First-principles data

crystal, case, functional, remark, result
a-InGaZnO4 obtained at a quenching rate of 270 K ps⁻¹, "O atom (neighbours Ga at 1.82 Å (which has 4 O), In at 2.14 Å (5 O), In at 2.20 Å (6 O)), pristine structure from quench run 4, 1 eV line broadening, absolute energy scale set by the measured peak of ZnO", r2SCAN with half a core hole, not checked against measurements; a learned potential made the glass, "oxygen K-edge photoabsorption cross section at peak 1 of 4 0.87 Mb; X-ray absorption cross-section σ at the 2nd of 4 O K-edge peaks 0.83 Mb; σ_peak (O K-edge XAS, peak 3 of 4) 1.01 Mb; O K-edge absorption cross section at the 4th of 4 peaks 0.46 Mb"
an adatom of Sn on free-standing monolayer 2H-MoTe2, -, rev-vdW-DF2, not checked against measurements, E_f^0 referenced to α-tin 2.11 eV